We ran r2SCAN on Cr3Si-type Nb3Rh (uniaxially strained by +1% along [110], zero transverse strain) (remark: without LO-TO splitting) and found that its highest-frequency Γ mode without LO–TO splitting is 299 cm^-1.
When Ca2SnSb2 [Immm] is calculated with HSE06, the theoretical band gap is 0.0 eV.
We ran rVV10 on GeSbTe3 [R-3] and found that its lattice constant a is 7.436 angstrom, its c is 21.11 angstrom, its calculated density is 5.690 g cm⁻³ and its average nearest-neighbor distance is 2.721 angstrom.
We ran rVV10 on Ca4ClF3At4 [I-42m] and found that its incompressibility is 26 GPa.